Calculations on tetragonal lithium scandium oxide (LiScO₂) (I4₁/amd, #141) with DFT-r2SCAN yield an atomic volume of 10.1 Å³/atom.
Calculations on Mn3Ni (P4/mmm) with DFT-r2SCAN yield an atomic volume of 13.5 Å³/atom.
Calculations on MnGaAlTe4 (Pmn21) with r2SCAN+rVV10 yield a stabilisation energy of spiral magnetic order with respect to the lowest-energy collinear order of 6.9 meV per magnetic atom, a turn angle per unit length of the magnetic spiral of 314 ° per nm, a modulation period of the spiral spin structure of 11 angstrom and a deviation from collinearity of the nearest mutually rotated spins in the spin spiral of 48 °.
With DFT-r2SCAN, we obtain for NaBe4N3 (Cmcm) a density ρ of 2.66 g/cm3, an energy above the convex hull of competing phases of -31 meV per atom and a cohesive energy of the solid of 4.90 eV per atom.
With DFT-r2SCAN, we obtain for the low-temperature Mn₄Al₁₁ (0 1 1̄) surface a surface energy per unit area of 1.41 J m-2.
With DFT-r2SCAN, we obtain for tetragonal CaScCF (P4/mmm, #123) a heat of formation of -1.71 eV per atom.
With r2SCAN+rVV10, we obtain for trigonal nickel cobalt molybdenum sulfide NiCoMoS₄ (P3m1, #156) a density ρ of 5.28 g/cm3, an energy above the convex hull of competing phases of 109 meV per atom, a cohesive energy of the solid of 4.64 eV per atom and a DOS at EF of 0.19 per eV per atom.
With DFT-r2SCAN, we obtain for monoclinic calcium magnesium molybdenum nitride CaMgMo₂N₄ (P2₁/m, #11) a heat of formation of -0.88 eV per atom.
Calculations on CoNi2P (P-4) with r2SCAN+rVV10 yield a density ρ of 8.17 g/cm3, an energy above the convex hull of competing phases of 45 meV per atom, a cohesive energy of the solid of 4.97 eV per atom and a DOS at EF of 0.59 per eV per atom.
Calculations on YNbF6 (P21/m) with DFT-r2SCAN yield a net spin moment of 0.00 μB per atom.
Calculations on the orthorhombic SbC₂N₂F₅ (1 3 1) surface (Cmcm, #63) with r2SCAN+rVV10 yield a surface energy per unit area of 0.14 J m-2.
Calculations on orthorhombic calcium mercury germanide CaHgGe (Pnma, #62) with r2SCAN+rVV10 yield a density ρ of 7.61 g/cm3, an energy above the convex hull of competing phases of 36 meV per atom, a cohesive energy of the solid of 2.87 eV per atom and a DOS at EF of 0.19 per eV per atom.